Calculated properties

Compound; Method; Remark; Reaction energy E_rxn, non-interacting separate adsorbates [eV]
reaction Mo((CH3)3CN)2(N(CH3)2)* → Mo((CH3)3CN)(N(CH3)2)* + (CH3)3CN* on Mo(110); optB88-vdW//rev-vdW-DF2; this method puts whole depositions too far uphill; -1.07